## BaTiF6, (11-20) film, about 7 Å thick, with H for the outermost F
DFT-PBEsol results
electron affinity (EA): 3.8 eV

## monoclinic SeTeZr [Cm], two-dimensional crystal, 1-layer
HSEsol results
remark: doubtful: this k-mesh is coarse for a metal
electron affinity (EA): 4.9 eV